Crystal; Space group; Case; Functional; Remark; Result
3C-SiC; -; substitutional P on the C site (PC), charge state +1, free-carrier scattering neglected; HSE06 (partly with r2SCAN force constants) + T-matrix and Boltzmann transport; "the same calculation in r2SCAN missed its lab check on dopants that give free carriers; the defect's scattering is probably a little low; may not be converged in the phonon mesh"; "κ_lat(300 K) at a defect concentration of 1×10¹⁷ cm⁻³ 540 W/mK; 300 K lattice thermal conductivity at a defect density of 1E18 cm-3 534 W/mK; phonon contribution to the thermal conductivity at 300 K with 1 × 10¹⁹ defects per cm³ 484 W/mK; κ_latt(300 K) at a defect concentration of 1×10²⁰ cm⁻³ 338 W/mK; phononic thermal conductivity at 300 K with 1 × 10²¹ defects per cubic centimetre 180 W/mK"
ZnInGaO4; R3m; Be on Ga's site, ordered model, charge -1, no free-carrier scattering, 1e20 defects/cm³, averaged over directions; PBEsol (partly with r2SCAN force constants) + T-matrix and Boltzmann transport; "the same calculation in r2SCAN missed its lab check on dopants that give free carriers; the defect's scattering is probably a little low; the real, disordered material conducts heat much less well"; "κ_L (300 K, boundary MFP 20 nm) 4.68 W/mK; κ_L (300 K, boundary MFP 100 nm) 8.01 W/mK; κ_L (300 K, boundary MFP 1000 nm) 13.7 W/mK"